- AgCl8CuIn2 (P-4): GGA-PBE CBM effective mass 0.56 m_e